Computed values

crystal; space group; system; measured; theory; remark; result
Ge5Si; P3m1; +1% biaxial strain in the (0001) plane; -; GW (G₀W₀@PBE); doubtful: the step to a band edge, which was taken from another method's bands, may not hold here; calculated smallest direct gap 0.410 eV
AgCu2In; #216; at 6 GPa; -; DFT (LDA); -; volume 14.0 Å³/atom
TiSnTe4; #164; -; -; DFT (PBEsol); doubtful: it includes the strain energy of another functional's geometry; formation energy -0.34 eV/atom
Hf2Ti2NbN5; #107; -; -; DFT (PBEsol); -; density of states within about 0.2 eV of the Fermi level 0.349 states/eV per atom
AuGaCl4; #12; at 3 GPa; -; HSE06@PBE; -; calculated smallest direct gap 3.772 eV
AuNiSn2; #164; on the lattice of PdNiSn2; -; PBE+rVV10L; -; "density of states within about 0.2 eV of the Fermi level 0.403 states/eV per atom; mean Fermi velocity 7.933 10⁵ m/s"
HfSi2O6; #21; -; -; DFT (PBE); doubtful; hole mass (harmonic mean over directions) 2.050 m_e
RuIr; Pm-3m; -; -; revPBE; -; "density of states within about 0.2 eV of the Fermi level 1.711 states/eV per atom; mean Fermi velocity 3.641 10⁵ m/s; spin polarisation near the Fermi level 3.47 %; largest spin moment on one atom 0.637 μB"
RuNiGe2; #31; -3% biaxial strain in the (010) plane, other dimensions held; -; PET-OMat-S+D3(BJ) (machine-learned potential); -; "energy relative to the unstrained cell 29.28 meV/atom; mean in-plane stress, positive in tension -12.12 GPa"
ordered Zr0.25Ti0.75Si2; #38; +0.75% uniaxial strain along [100]; -; DFT (r2SCAN); doubtful: the average over energy may be far from the value at the Fermi level itself, and can even change the other way; density of states within about 0.4 eV of the Fermi level 0.262 states/eV per atom
CuPt-ordered GaAlAs2; R3m; +1.2% uniaxial strain along [0001]; -; PBE0@PBE; -; calculated band gap 2.21 eV
ceria (CeO2); -; -; a = 5.4 Å (fluorite, powder, X-ray diffraction), density = 7.13 g/cm³ (fluorite); DFT (PBEsol); -; "lattice constant a 5.398 Å; density 7.269 g/cm³; mean distance to the nearest neighbour 2.337 Å; shortest distance from Ce to its first shell of neighbours 2.337 Å; longest distance from Ce to its first shell of neighbours 2.337 Å"
ordered Ge0.5Si0.5O2; #65; +3.38% shear strain between [001] and [100]; -; hybrid DFT (HSE06); -; calculated band gap 5.11 eV
vanadium disulfide (VS2); -; nanosheet, on the lattice of SnS2; -; DFT (PBEsol); -; "density of states within about 0.2 eV of the Fermi level 1.145 states/eV per atom; spin polarisation near the Fermi level 97.15 %; largest spin moment on one atom 1.203 μB"
ordered In1.5Ga0.5O3; #146; +0.75% biaxial strain in the (0001) plane; -; DFT (PBEsol); -; "lattice constant a 5.420 Å; lattice constant c 14.09 Å; density 7.091 g/cm³; mean distance to the nearest neighbour 2.054 Å; shortest distance from O to its first shell of neighbours 1.979 Å; longest distance from O to its first shell of neighbours 2.277 Å"
ordered Mg0.5Zn0.5O; #156; +3% biaxial strain in the (0001) plane; -; DFT (PBEsol); -; mean electron effective mass 0.24 m_e
WIrO4; #65; -2.4% uniaxial strain along [010], other dimensions held; -; DFT (LDA); -; "mean distance to the nearest neighbour 1.933 Å; shortest distance from Ir to its first shell of neighbours 1.944 Å; longest distance from Ir to its first shell of neighbours 1.995 Å"
Pt4PdNi3Si8; #6; -0.8% biaxial strain in the (001) plane; -; MACE-MPA-0 (machine-learned potential); -; volume 14.0 Å³/atom
Ba2LaNbO6; #12; +1.5% biaxial strain in the (010) plane; -; DFT (r2SCAN); -; mean electron effective mass 0.82 m_e
Fe5Co2PtNi2; #99; -; -; rSCAN; -; "density of states within about 0.2 eV of the Fermi level 0.701 states/eV per atom; spin polarisation near the Fermi level -61.20 %; largest spin moment on one atom 3.158 μB"
L11 PtCu; -; -1% uniaxial strain along [0001]; -; LDA (VWN); -; "density of states within about 0.2 eV of the Fermi level 0.451 states/eV per atom; mean Fermi velocity 7.100 10⁵ m/s"
cubic barium bismuthate; #225; -; -; DFT (PBE); -; density of states within about 0.2 eV of the Fermi level 0.110 states/eV per atom
In4Se3S; Pm-3m; -1.5% uniaxial strain along [111]; -; DFT (LDA); -; volume 23.3 Å³/atom
cesium hexafluoromanganate(IV) (Cs2MnF6); #225; -; -; hybrid DFT (HSE06); -; largest spin moment on one atom 2.892 μB